First-principles data

* PbSeSnTe [P4/mmm], under 1 GPa: PBE volume 31.5 Å³/atom